| crystal | symmetry | functional | energy of formation [eV/atom] |
|---|---|---|---|
| SnHgK2 | No. 63 | r2SCAN+rVV10 | -0.32 |
| ThTlF5 | No. 38 | DFT-HSE06 | -3.50 |
| Zn2Cu2Y3P5 | No. 160 | DFT-r2SCAN | -1.07 |
| CoNiCa2N2 | No. 136 | DFT-r2SCAN | -0.73 |
| TaAl2RbTe6 | No. 1 | r2SCAN+rVV10 | -0.54 |
| RbCaF3 | I4/mcm | r2SCAN0 | -3.79 |
| IrSn | Pm-3m | DFT-PBE | 0.13 |
| IrMgGe | No. 129 | DFT-r2SCAN | -0.47 |
| CdNi2Ti | No. 225 | DFT-r2SCAN | -0.19 |
| PdCr3O8 | C2/m | DFT-r2SCAN | -1.70 |
| CdTi | No. 129 | DFT-r2SCAN | -0.07 |
| Cs2FeSO4F2 | No. 11 | r2SCAN+U | -2.25 |
| Lu9Sr3O15N | No. 6 | DFT-HSE06 | -3.32 |
| scheelite-type UGeO4 | - | r2SCAN+U | -2.80 |
| CsMnC3N3 | No. 225 | DFT-r2SCAN | -0.24 |
| Cu2MgTcO4 | C2/c | DFT-r2SCAN | -1.57 |